| Compound | Symmetry | Method | Remark | Optical constant k at λ = 589 nm |
|---|---|---|---|---|
| ZnGeP2 | Fdd2 | r2SCAN | doubtful: two programs disagree under PBEsol | 0.106 |